Computed values

When a Zn-for-B substitution in boron nitride in F-43m (total magnetic moment 2 μB for q = +1 and 1 μB for q = 0) is calculated with HISS (remark: such barriers missed their lab check, and real ones can be far lower), the hole capture barrier E_b (classical, CCD, initial charge state q = 0) is 0.01 eV and the Marcus barrier for valence-band hole capture by the 0 charge state is 0.02 eV.
We ran r2SCAN on a vacancy on the Ga sublattice paired with a Si-for-As substitution in zincblende gallium arsenide in F-43m (total magnetic moment 0 μB for q = 0 and 1 μB for q = -1) (remark: it has rearranged away from the named sites; the same atoms are lower as another defect; one charge is never the lowest (negative U); one vibration describes it poorly; such barriers missed their lab check, and real ones can be far lower) and found that its classical electron capture barrier at charge 0 from the configuration coordinate diagram is 0.00 eV.
We ran HSE06 on N on O's site in alpha-Al2O3 in R-3c (net spin 0 μB at charge +3 and 1 μB at charge +2) (remark: it has rearranged away from the named sites; a lower electronic state was found; such barriers missed their lab check, and real ones can be far lower) and found that its hole capture barrier E_b (classical, CCD, initial charge state q = +2) is 0.52 eV.
We ran DD-r2SCAN on Tc on Si's site in α-quartz SiO2 in P3221 (net spin 3 μB at charge -2 and 4 μB at charge -3, in a metastable form at charge -2) (remark: an unsure charge correction; such barriers missed their lab check, and real ones can be far lower) and found that its classical electron capture barrier at charge -2 from the configuration coordinate diagram is 0.01 eV and its Marcus activation energy for electron capture by the defect in charge state -2 is 0.01 eV.